First-principles data

Crystal & Symmetry & Method & Formation energy [eV per atom] \\
\hline
PtTeBr & P42/mmc & r2SCAN+rVV10 & -0.43 \\